DFT results

| Formula | Symmetry | Case | Theory | Result |
|---|---|---|---|---|
| Hg2 Se1 | R$\bar{3}$m | start: HSE06 | G₀W₀@HSE06 with spin-orbit coupling | G₀W₀ margin of the topological class 0.25 eV |
| BaCaAu2As2 | Pnnm | start: HSE06 | G₀W₀@HSE06 with spin-orbit coupling | G₀W₀ margin of the topological class 0.68 eV; signed inversion gap at the G0W0 level (negative when bands are inverted) -0.68 eV; lasting inversion energy from one-shot GW -0.68 eV |